DFT results

At the MACE-MPA-0 (machine-learned potential) level, Ti2N2S (P-3m1, No. 164) shows a B_0 of 140 GPa.

According to MACE-MPA-0 (machine-learned potential), V3PdN (Pm-3m, No. 221) has a B_0 of 213 GPa.

At the r²SCAN level, Ba2AlGeP (P21/m) (on the lattice of Ba2AlSnP) shows a B_0 of 22 GPa.

According to PBEsol, SrMnZn3 (Pm-3m, No. 221) (remark: not the ground state) has a B_0 of 45 GPa.